Simulation summary

| crystal | symmetry | functional | result | experimental value |
|---|---|---|---|---|
| K₃WO₃F₃ | R3 | r2SCAN shifted to the HSE06 gap | long-wavelength refractive index 1.61; ε∞ 2.60; n at 589 nm 1.63; optical birefringence (λ → ∞) 0.111; optical birefringence at 589 nm 0.122; Abbe value 44 | - |
| Mn(C₄H₄N₂)₂(SeCN)₂ | C2/m | r2SCAN+rVV10 shifted to the HSE06 gap | long-wavelength refractive index 1.87; ε∞ 3.50; n at 589 nm 1.95; optical birefringence (λ → ∞) 0.510; optical birefringence at 589 nm 0.614; energy at which direct absorption first reaches 1 per micrometre 2.52 eV | - |
| LiTcF6 | Fm-3m | r2SCAN shifted to the HSE06 gap | long-wavelength refractive index 1.67; ε∞ 2.80; n at 589 nm 2.07; energy at which direct absorption first reaches 1 per micrometre 2.03 eV; calculated absorption onset relative to the band gap 0.28 eV; energy at which direct absorption first reaches 10 per micrometre 2.03 eV | - |
| K₂Nd₂PaSe₆ | C2/m | r2SCAN+rVV10 shifted to the HSE06 gap | long-wavelength refractive index 2.21; ε∞ 4.87; n at 589 nm 2.46; optical birefringence (λ → ∞) 0.195; optical birefringence at 589 nm 0.421; energy at which direct absorption first reaches 1 per micrometre 2.07 eV | - |
| Ag2Bi2Al2S3Cl8 | P-62c | r2SCAN+rVV10 shifted to the HSE06 gap | long-wavelength refractive index 2.10; ε∞ 4.41; n at 589 nm 2.21; optical birefringence (λ → ∞) 0.081; optical birefringence at 589 nm 0.129; Abbe value 12 | - |
| Ca₂Cu(PO₄)₂ | C2/m | r2SCAN shifted to the HSE06 gap | long-wavelength refractive index 1.65; ε∞ 2.73; n at 589 nm 1.67; optical birefringence (λ → ∞) 0.071; optical birefringence at 589 nm 0.088; Abbe value 43 | - |
| Ba₂SnTe₃ | P3̄m1 | r2SCAN+rVV10 shifted to the HSE06 gap | long-wavelength refractive index 2.88; ε∞ 8.32; n at 589 nm 3.45; optical birefringence (λ → ∞) 0.119; optical birefringence at 589 nm 0.220; energy at which direct absorption first reaches 1 per micrometre 2.20 eV | - |
| In₃SCl₇ | P3m1 | r2SCAN+rVV10 shifted to the HSE06 gap | long-wavelength refractive index 1.93; ε∞ 3.72; n at 589 nm 1.98; optical birefringence (λ → ∞) 0.038; optical birefringence at 589 nm 0.041; Abbe value 27 | - |
| AsHS₂ | Pna2₁ | r2SCAN+rVV10 shifted to the HSE06 gap | long-wavelength refractive index 2.48; ε∞ 6.13; n at 589 nm 2.63; optical birefringence (λ → ∞) 0.167; optical birefringence at 589 nm 0.196; Abbe value 12 | - |
| MoSCl | F4̄3m | r2SCAN shifted to the HSE06 gap | long-wavelength refractive index 2.91; ε∞ 8.49; n at 589 nm 3.34; energy at which direct absorption first reaches 1 per micrometre 2.10 eV; calculated absorption onset relative to the band gap 0.27 eV; energy at which direct absorption first reaches 10 per micrometre 2.52 eV | - |
| Cd₂VCl₆ | R3̄ | r2SCAN+U+rVV10 shifted to the HSE06 gap | long-wavelength refractive index 1.88; ε∞ 3.52; n at 589 nm 1.92; optical birefringence (λ → ∞) 0.004; optical birefringence at 589 nm 0.006; Abbe value 29 | - |
| BaTiSi3O9 | P-6c2 | r2SCAN shifted to the HSE06 gap | long-wavelength refractive index 1.73; ε∞ 2.99; n at 589 nm 1.76; optical birefringence (λ → ∞) 0.018; optical birefringence at 589 nm 0.022; Abbe value 39 | refractive index = 1.76 (benitoite, at 589 nm, single value), size of the birefringence = 0.048 (benitoite, at 589 nm) |
| Sr2MgP2 | Cmc21 | r2SCAN+rVV10 shifted to the HSE06 gap | long-wavelength refractive index 2.63; ε∞ 6.89; n at 589 nm 2.98; optical birefringence (λ → ∞) 0.036; optical birefringence at 589 nm 0.079; energy at which direct absorption first reaches 1 per micrometre 2.26 eV | - |
| Sr₃BiV₃O₁₂ | C2/m | r2SCAN shifted to the HSE06 gap | long-wavelength refractive index 2.07; ε∞ 4.29; n at 589 nm 2.13; optical birefringence (λ → ∞) 0.048; optical birefringence at 589 nm 0.045; Abbe value 24 | - |
| C₁₁H₁₃N₅ | P1̄ | r2SCAN+rVV10 shifted to the HSE06 gap | long-wavelength refractive index 1.70; ε∞ 2.89; n at 589 nm 1.73; optical birefringence (λ → ∞) 0.402; optical birefringence at 589 nm 0.434; Abbe value 37 | - |
| KGdCuO₃ | C2/m | r2SCAN shifted to the HSE06 gap | long-wavelength refractive index 2.08; ε∞ 4.32; n at 589 nm 2.19; optical birefringence (λ → ∞) 0.563; optical birefringence at 589 nm 0.773; energy at which direct absorption first reaches 1 per micrometre 3.56 eV | - |